Computed values

r2SCAN with HSE06 band edges + a polaron self-interaction correction gives Al on Hf's site in HfSiO4 in I41/amd (in the growth that favours it most, with chemical potentials relative to the elements of -6.64 eV for Al and -9.45 eV for Hf) (remark: not checked against measurements) a ΔE<sub>f</sub>(q = 0) with the Fermi energy at the VBM of 3.57 eV.